## As1 C1 Ti2 (11-20) (R-3m), slab thickness = 7.9 Å
BEEF-vdW results
work function: 4.46 eV

## Ca2Sc3InO8 (Cm)
r2SCAN+rVV10 results
computed band gap: 3.57 eV

## Cu1 Sb1 Se1 (Pmn21)
PET-MAD-S 1.6 (machine-learned potential) results
energy of formation: -0.08 eV/atom

## Sb1 Sc2 Te1 (110) (P4/mmm), slab thickness = 11.6 Å
BEEF-vdW results
work function: 3.82 eV